Computed values

According to HISS+SOC, a CaYPt2(110) slab (space group #123) (film thickness 9.8 Å) has an average DOS within approximately ±0.2 eV of the Fermi level of 0.396 states/eV per atom. At the r2SCAN meta-GGA level, Li at the Fe position (Li(Fe)) (next to 8 Fe) in Fe11Si5 (space group #221) (substituted fraction x = 1/22) shows a lattice parameter a of 5.511 Å, a mean dopant–neighbour distance over the 8 closest atoms of 2.417 Å and a relative change in volume per atom of -1.335 %.